monoclinic Se3S5 (space group #8) by r²SCAN+D3(BJ) (remark: doubtful: it includes the strain energy of another functional's geometry) -> mixing energy relative to Se and S in the Pbam structure 20.70 meV/atom